Calculated properties

diamond cubic Si [Fd-3m, no. 227], Se–B complex (SeSi–BSi), charge 0, spin 1/2, about Cs symmetry, nucleus: Si with 4 Si at 2.36 to 2.37 Å, 8.09 Å from the atom with the most spin by r²SCAN on HSE06 geometries (remark: probably depends on the cell's size; the isotropic part lacks core polarization) → isotropic ²⁹Si hyperfine coupling a -13.9 MHz, axial ²⁹Si hyperfine coupling b (A∥ = a + 2b) -0.35 MHz
4H-SiC, P–B complex (PC–BC), 4H polytype, charge +1, spin 1/2, on the quasi-cubic site of C and the quasi-cubic site of C, about C1 symmetry, nucleus: Si with 2 C at 1.84 to 1.85 Å, 1 B at 1.93 Å and 1 P at 2.17 Å, 1.93 Å from the atom with the most spin by PBEsol on HSE06 geometries (remark: the isotropic part lacks core polarization) → isotropic ²⁹Si hyperfine coupling a -16.8 MHz, axial ²⁹Si hyperfine coupling b (A∥ = a + 2b) -6.01 MHz